RPBE on r2SCAN geometries run on F-modified W(110) (4.7 F nm⁻² added to the bare surface), recoil ejection of WF2 from the surface, kick along the outward normal to the group WF2 as a whole with ligands that it shared with its neighbours, which has 10 W-W and 3 F-W bonds to the surface and whose W lies 1.52 Å below the highest atom, 0.85 nm² cell at 0 K (remark: the same calculation in r2SCAN missed its lab check on differences between elements' cohesive energies) finished: frozen-geometry removal energy E_rem of neutral WF2 = 11.19 eV
BEEF-vdW on rev-vdW-DF2 geometries run on clean tantalum (110) surface, ordered monolayer of the phosphonic acid C12H11O3P (R-PO(OH)2 → RPO3H* + ½ H2, R = biphenyl-4-yl), coverage 5.21 molecules nm⁻², 2 per surface cell (remark: not checked against measurements) finished: bare-surface work function Φ_0 = 5.01 eV
LAK on r2SCAN geometries run on amorphous InGaZnO_x (In/Ga/Zn molar ratio 1/1/4), Zn atom (bonded to 5 O; 2.66 Å from the defect) at interstitial H (charge +1; as a hydroxyl; nearest metals Zn at 2.4 Å, Zn at 2.5 Å, Zn at 2.5 Å, Zn at 2.7 Å and In at 3.2 Å) (remark: such values missed their lab check; a learned potential made the glass) finished: ⁶⁷Zn quadrupolar coupling constant C_Q = -15.3 MHz
HISS run on V_Ga near the interface of Al2O3 with the As-terminated (001) face of In0.5Ga0.5As, interface 1, upper (001) surface of In0.5Ga0.5As, As-terminated, adjoining Al2O3: site 5.4 Å within In0.5Ga0.5As, bonded to 4 As (remark: one site in one model; shallow levels aren't counted; the defect moves or rebonds away from this site) finished: equilibrium charge state with E_F = E_VBM of In0.5Ga0.5As = 3 e, stable charge state for the Fermi level at the In0.5Ga0.5As conduction band minimum = -3 e